Simulation summary

Experiment gives TiNbAlC (P63/mmc) a resistivity of 78 μΩ cm (300 K). We ran GGA-PBEsol on TiNbAlC in P-6m2 and found that its resistivity at 300 K is 22.4 μΩ cm.
When PtPd3 in Cmmm, No. 65 is calculated with GGA-PBEsol, the resistivity at 300 K is 9.2 μΩ cm.
We ran GGA-PBEsol on V3SnN in Pm-3m, No. 221 and found that its resistivity at 300 K is 80.7 μΩ cm.
When Hf2VCN2 in Cm, No. 8 (on the lattice of Nb2VCN2) is calculated with GGA-PBEsol (remark: doubtful), the resistivity at 300 K is 135.7 μΩ cm.
When ordered ScMg0.5Zn0.5 in P4/mmm, No. 123 (on the lattice of Sc2AgZn) is calculated with r²SCAN, the resistivity at 300 K is 33.0 μΩ cm.
When V2RhC in R-3m is calculated with r²SCAN, the resistivity at 300 K is 25.3 μΩ cm.
When RuSi in Pnma, No. 62 is calculated with GGA-PBEsol, the resistivity at 300 K is 36.2 μΩ cm.
When NbW2Si6 in C222 is calculated with GGA-PBEsol, the resistivity at 300 K is 33.0 μΩ cm.
When Hf2CSe in R-3m, No. 166 is calculated with r²SCAN, the resistivity at 300 K is 39.0 μΩ cm.
When HfIrAu2 in P4/mmm, No. 123 is calculated with r²SCAN, the resistivity at 300 K is 36.4 μΩ cm.
We ran GGA-PBEsol on Ti2WC2Si in P-6m2, No. 187 and found that its resistivity at 300 K is 43.4 μΩ cm.
We ran r²SCAN on ordered Nb2Ge0.5Si0.5N in P-6m2, No. 187 and found that its resistivity at 300 K is 45.5 μΩ cm.